| Crystal | Space group | Functional | Result | measured |
|---|---|---|---|---|
| LiMnP | P4/nmm | DFT-r2SCAN | crystal density 3.14 g/cm3; E_compound − E_competing phases -109 meV per atom; cohesive energy Ec 3.50 eV/atom | density = 3.05 g/cm³ (LiMnP type, measured density) |
| Cu2MgBr4 | I-42m | r2SCAN+rVV10 | crystal density 4.42 g/cm3; cohesive energy Ec 3.15 eV/atom | - |
| Eu7O7Br4 | R3m | DFT-PBE | crystal density 6.31 g/cm3; E_compound − E_competing phases 34 meV per atom; cohesive energy Ec 4.98 eV/atom; N(EF) 2.34 per eV per atom | - |
| Mg3Fe3O8 | C2/m | r2SCAN+U | crystal density 4.08 g/cm3; E_compound − E_competing phases 52 meV per atom; N(EF) 0.22 per eV per atom | - |
| Ca2La3Sb3As | P63/mcm | DFT-r2SCAN | crystal density 5.61 g/cm3; E_compound − E_competing phases 63 meV per atom; cohesive energy Ec 4.33 eV/atom; N(EF) 0.74 per eV per atom | - |
| MnSiF6 | R-3 | PBE+U | crystal density 3.09 g/cm3 | - |
| KTaSe3 | P2_1 | DFT-r2SCAN | crystal density 5.33 g/cm3; E_compound − E_competing phases -19 meV per atom; cohesive energy Ec 4.39 eV/atom; N(EF) 0.00 per eV per atom | - |
| LiFeH2 | P4/mmm | DFT-r2SCAN | crystal density 3.47 g/cm3; E_compound − E_competing phases 272 meV per atom; cohesive energy Ec 2.73 eV/atom; N(EF) 0.18 per eV per atom | - |
| SOCl2 | Cm | r2SCAN+D4 | crystal density 2.01 g/cm3; E_compound − E_competing phases 8 meV per atom | - |
| NiPdGe | P4/nmm | DFT-PBE | crystal density 9.47 g/cm3; E_compound − E_competing phases -40 meV per atom; cohesive energy Ec 4.52 eV/atom; N(EF) 0.17 per eV per atom | density = 9.74 g/cm³ (PbFCl type, X-ray density, X-ray diffraction) |
| NiMnF4 | P2_1/c | r2SCAN+U | crystal density 4.33 g/cm3; E_compound − E_competing phases 4 meV per atom | - |
| Ta3Re | Fm-3m | DFT-r2SCAN | crystal density 17.91 g/cm3; cohesive energy Ec 8.10 eV/atom; N(EF) 0.74 per eV per atom | - |